Calculated properties

According to r²SCAN with HSE06 band edges, a substitutional Bi impurity at the Al site in ordered Ga0.875Al0.125As in #216 (ordered phase of the alloy) (remark: a further charge may be stable) has an upper limit of the stable charge-state range of 2 e and a lowest stable charge state of 0.00 e.
At the DD-RSH-CAM level, the point defect Pd(Ba) in rhombohedral barium titanate shows an upper limit of the stable charge-state range of 2 e and a lowest stable charge state of -2 e.
At the r²SCAN with HSE06 band edges level, Er on Nb's site in B-Nb2O5 in C2/c (remark: a further charge may be stable) shows an upper limit of the stable charge-state range of 0.00 e and a lowest stable charge state of -2 e.
According to r²SCAN with HSE06 band edges, the point defect As(i) in ordered Ga0.75Al0.25P in P-43m, no. 215 (ordered alloy) (remark: a lower state may be missing; the guest may have taken a host atom's site; a further charge may be stable) has an upper limit of the stable charge-state range of 1 e.
At the r²SCAN with HSE06 band edges level, the point defect Si(N) in Al7BN8 in Cm, no. 8 (ordered alloy, 2a site coordinated by 1 B and 3 Al at an average distance of 1.83 Å) (remark: a further charge may be stable; this method missed its lab check) shows an upper limit of the stable charge-state range of 5 e and a lowest stable charge state of -1 e.
According to HSE06, the point defect F(i) in ordered ZnSe0.25S0.75 in P-43m, no. 215 (ordered alloy) (remark: a lower state may be missing; this method missed its lab check) has an upper limit of the stable charge-state range of 1 e and a lowest stable charge state of -1 e.